DFT results

According to r2SCAN, the (110) surface of Ca5Ag (space group P4/mmm) (10.6 Å film) has a specific surface energy of 0.5 J m⁻². At the r2SCAN level, intermetallic Au$_4$Al(001) (space group P2$_1$3) (13.8 Å slab) shows a specific surface energy of 1.1 J m⁻².